crystal & case & functional & remark & result \\
\hline
H/Si(001)-(2×1), H-covered everywhere but the reaction site & reaction SiH3Cl(g) → SiH2Cl* + H* (dissociative adsorption) at the two atoms of one dimer (bare Si and bare Si), in-plane supercell area 2.36 nm² & transition-state theory on HSE06-D3(BJ)//r2SCAN+rVV10 & r2SCAN+rVV10 missed its lab check on barriers & common logarithm of the rate constant in s⁻¹ for the adsorbed reactant to cross the barrier at 1000 °C 11.9 \\
Si(111)-2×2 adatom surface, otherwise clean & reaction CH3* + H* → CH4(g) (recombinative desorption) at an adatom and the nearest rest atom (Si-CH3 and Ge-H), in-plane supercell area 1.54 nm² & transition-state theory on HSE06-D3(BJ)//r2SCAN+rVV10 & r2SCAN+rVV10 missed its lab check on barriers & log10 of the rate constant in s⁻¹ at 400 °C -6.6; log10 of the rate constant in s⁻¹ at 600 °C -1.4; log10 of the rate constant in s⁻¹ at 800 °C 1.8; log10 of the rate constant in s⁻¹ at 1000 °C 4.1 \\